{"formula": "ordered YSc₀.₅Al₀.₅N₂", "sg": "P2/m, #10", "xc": "DFT (PBE)", "remark": "doubtful: the gap is so narrow that the bands may be inverted", "electron effective mass m* [m0]": 0.20}
{"formula": "LiLaTi₂O₆", "sg": "I4̄2m, #121", "case": "under 9 GPa pressure", "xc": "r2SCAN meta-GGA", "remark": "doubtful", "electron effective mass m* [m0]": 0.80}
{"formula": "Al₃B₅N₈", "sg": "Pmm2, #25", "case": "under 2 GPa pressure", "xc": "DFT-LDA", "electron effective mass m* [m0]": 0.80}
{"formula": "ZnSiSe₃", "sg": "Cm, #8", "case": "under 1 GPa pressure", "xc": "optB88-vdW", "remark": "doubtful", "electron effective mass m* [m0]": 1.01}
{"formula": "ScInO₃", "sg": "R3c, #161", "xc": "LAK", "remark": "doubtful", "electron effective mass m* [m0]": 0.40}
{"formula": "Ga3TeSe2", "sg": "Cm", "case": "-1.2% biaxial strain in the (001) plane", "xc": "PBE+D3(BJ)", "electron effective mass m* [m0]": 0.09}
{"formula": "Ga5P2As3", "sg": "Cm", "case": "+4.5% uniaxial strain along [100], other dimensions held", "xc": "DFT (PBEsol)", "electron effective mass m* [m0]": 0.04}
{"formula": "Al₂GaAs₃", "sg": "I4̄m2, #119", "xc": "SCAN", "electron effective mass m* [m0]": 0.12}
{"formula": "KSbO₂", "sg": "R3̄m, #166", "xc": "SCAN", "remark": "doubtful: the gap is so narrow that the bands may be inverted", "electron effective mass m* [m0]": 0.37}
{"formula": "Al4TeSe2S", "sg": "P3m1", "xc": "PBE+D3(BJ)", "electron effective mass m* [m0]": 0.45}
{"formula": "ordered SnGe₀.₅Si₁.₅N₄", "sg": "Pm, #6", "case": "uniaxially strained by -3.6% along [001]", "xc": "PBE+D3", "electron effective mass m* [m0]": 0.33}
{"formula": "LaNbO₄", "sg": "P4̄m2, #115", "xc": "DFT (PBEsol)", "remark": "doubtful", "electron effective mass m* [m0]": 0.65}
{"formula": "NaBiS₂", "sg": "R3̄m, #166", "case": "-1.6% biaxial strain parallel to (0001)", "xc": "DFT (PBEsol)", "electron effective mass m* [m0]": 0.23}
{"formula": "Y₃Sn₆N₁₁", "sg": "P4bm, #100", "xc": "DFT (PBE)", "electron effective mass m* [m0]": 0.20}
{"formula": "inverse spinel MgGa2O4", "sg": "Imma", "case": "-0.8% uniaxial strain along [010]", "xc": "r2SCAN meta-GGA", "electron effective mass m* [m0]": 0.28}
{"formula": "LaTa3O9", "sg": "C2/m", "case": "-1.6% uniaxial strain along [001]", "xc": "DFT (PBEsol)", "remark": "doubtful", "electron effective mass m* [m0]": 0.46}
{"formula": "ZrTi₂GeO₈", "sg": "Cm, #8", "xc": "DFT (PBE)", "remark": "doubtful", "electron effective mass m* [m0]": 0.99}
{"formula": "ferroelectric LiNbO₃", "case": "under 6 GPa pressure", "xc": "DFT (PBEsol)", "remark": "doubtful", "electron effective mass m* [m0]": 1.06}
{"formula": "ordered Ga₀.₇₅Al₀.₂₅P", "sg": "Pmm2, #25", "xc": "PBE+D3(BJ)", "electron effective mass m* [m0]": 0.32}
{"formula": "monoclinic HfO₂", "case": "-2% biaxial strain parallel to (001)", "xc": "DFT (PBEsol)", "electron effective mass m* [m0]": 1.48}
{"formula": "3C-SiC", "sg": "F-43m", "case": "+1.5% uniaxial strain along [110]", "xc": "PW91", "remark": "doubtful: the result may have an error that comes from the set-up or the analysis", "electron effective mass m* [m0]": 0.29, "measured": "unstrained SiC (cubic, F-43m): electron mass = 0.345 m_e (average mass at X valley)"}
{"formula": "K₆ZnTe₄", "sg": "P6₃mc, #186", "xc": "DFT (PBE)", "electron effective mass m* [m0]": 0.27}
{"formula": "ordered AlP₀.₂₅As₀.₇₅", "sg": "I4̄2m, #121", "xc": "DFT (PBE)", "electron effective mass m* [m0]": 0.31}
{"formula": "CdSSe4", "sg": "Pmn21", "case": "-1.6% uniaxial strain along [100]", "xc": "r²SCAN+D3(BJ)", "remark": "doubtful", "electron effective mass m* [m0]": 1.04}